DFT results

r2SCAN run on Pt2Si in No. 139, free-standing wire, 0.63 nm across and running along [001],, 12 atoms/cell, cell formula Pt8Si4 finished: average bond length change upon relaxation from the ideal cut = -2.0 %, largest center-to-center distance between atoms across the nanowire = 4.6 Å